{"formula": "trigonal Y3AuAg2", "sg": "P-3m1, no. 164", "xc": "r²SCAN", "ρ_0λ along c [10⁻¹⁶ Ω m²]": 13.87}
{"formula": "ZrMo2N", "sg": "P4/nmm", "case": "on the lattice of ZrNb2N", "xc": "r²SCAN", "average DOS within approximately ±0.2 eV of the Fermi level [states/eV per atom]": 0.565}